Computed values

* Cl6KPdSc (P312): r2SCAN+rVV10 CBM effective mass 12.00 m₀
* AuCsO2 (Cmcm): r²SCAN CBM effective mass 2.10 m₀
* ClH3O4S (Pnma): r2SCAN+rVV10 CBM effective mass 1.70 m₀
* CaP6Pt4 (C2/c): r²SCAN CBM effective mass 0.36 m₀
* MgSnP2O7 (P-1): r²SCAN CBM effective mass 1.70 m₀
* ordered Ge0.75Si0.25Te (Pmn21): r2SCAN+rVV10 CBM effective mass 0.11 m₀
* BrCdCl (R3m): r2SCAN+rVV10 CBM effective mass 0.34 m₀
* Li4MnO6Pb (C2): r2SCAN+U CBM effective mass 3.90 m₀
* NaYMgWO6 (P21): r²SCAN CBM effective mass 4.00 m₀
* AlSe2Ta4Te6 (Imm2): r2SCAN+rVV10 CBM effective mass 1.00 m₀
* AlGaNiO4 (Imma): r2SCAN+U CBM effective mass 0.35 m₀
* ordered Na1.5Li0.5MnO3 (C2/m): r2SCAN+U CBM effective mass 2.20 m₀
* C2H7N7O3 (Fdd2): r2SCAN+rVV10 CBM effective mass 5.70 m₀
* LaAl2CmO6 (Imm2): r²SCAN CBM effective mass 6.20 m₀
* TbCuS2 (P21/c): r²SCAN CBM effective mass 0.46 m₀
* CH3N5OZn (Pbcm): r2SCAN+rVV10 CBM effective mass 3.10 m₀